Calculated properties

r²SCAN+rVV10 predicts that the reaction Ru(tmm)(CO)3 → C7H5O3Ru* + H* (by C-H scission; Ru(tmm)(CO)3 = tricarbonyl(trimethylenemethane)ruthenium) at a full inhibitor layer of benzenethiol (bound by PhSH → C6H5S* + ½ H2; 1.9 per nm²) on bare Ru(0001) (1.57 nm² cell) (remark: the inhibitors move aside, over an unknown barrier) has a Bader charge of the reacting Ru atom at the transition state of 0.09 e, a Bader charge of the reacting C atom at the transition state of -0.30 e and a Bader charge of the reacting H atom at the transition state of -0.04 e.